Calculated properties

Calculations on a (100)-oriented surface of La2Sb (I4/mmm, No. 139) (film thickness 4.6 Å) with WC yield an electron work function of 1.94 eV. Calculations on a (110)-oriented surface of AlCu2Mn Heusler alloy (Fm-3m, No. 225) (film thickness 4.1 Å) with PBEsol yield an electron work function of 4.60 eV. Calculations on a (010)-oriented surface of AsPVW (Pmn2_1, No. 31) (film thickness 5.7 Å) with PBEsol yield an electron work function of 4.92 eV. Calculations on a (010)-oriented surface of Sn2SrZn (P2_1/m, No. 11) (film thickness 9.0 Å) with WC yield an electron work function of 3.59 eV. Calculations on the (110) surface of IrNiO4 (I41md) (6.6 Å film) with r2SCAN (remark: doubtful) yield an electron work function of 6.68 eV. Calculations on a (001)-oriented surface of AsSn3Te2 (C2/m, No. 12) (film thickness 13.1 Å) with r2SCAN yield an electron work function of 4.70 eV. Calculations on a (101)-oriented surface of GeSb2Ti5 (I4/mcm, No. 140) (film thickness 11.5 Å) with PBEsol yield an electron work function of 3.91 eV. Calculations on a (110)-oriented surface of Fe8Ir (I4/mmm, No. 139) (film thickness 12.1 Å) with N12 yield an electron work function of 4.51 eV. Calculations on a (010)-oriented surface of AgCuO2 (P2_1/c, No. 14) (film thickness 4.9 Å) with LDA yield an electron work function of 5.54 eV. Calculations on the In_{Pd} defect in a sheet of GePdS3 (1 of 4 replaced) with MGGAC (remark: doubtful) yield an electron work function of 5.10 eV. With LDA, we obtain for a (001)-oriented surface of NbTa5W6 (Immm, No. 71) (film thickness 6.8 Å) an electron work function of 4.65 eV. Calculations on a (100)-oriented surface of GeMgSr (Pnma, No. 62) (film thickness 11.6 Å) with optPBE-vdW yield an electron work function of 4.23 eV. Calculations on the (110) surface of IrCo2Ga (F-43m) (4.1 Å film) with vdW-DF yield an electron work function of 4.68 eV. Calculations on a (110)-oriented surface of Al2Ir3Mo (P4/mmm, No. 123) (film thickness 4.1 Å) with HSE06 yield an electron work function of 4.86 eV. Calculations on a (110)-oriented surface of CuSc5Zn4 (P4/mmm, No. 123) (film thickness 9.3 Å) with PBEsol yield an electron work function of 3.79 eV. Calculations on the (010) surface of Sn5BiSe6 (C2/m) (6.2 Å film) with r2SCAN (remark: doubtful) yield an electron work function of 4.17 eV.